First-principles data

## a-SiO₂ terminated by OH at an areal density of 4.1 nm⁻², band of the Si-O stretch of O bonded to Hf and Si (mixed with the antisymmetric Hf-O stretch of O bonded to Hf and Si; Si-O stretch of OH bonded to Si; the lower in wavenumber of 2 such; one mode per cell) at the reacting site after the step O-H* + O-HfCl3* → (O)2HfCl2* + HCl (earlier: HfCl4 binds at O-H and loses Cl as HCl), 1.5 nm² surface cell
PBEsol results
remark: not checked against measurements; one small patch, and a learned potential made the glass; the product may have lower forms; rough, from few k-points
IR band intensity per simulation cell (sum over both field directions parallel to the surface): 770 km/mol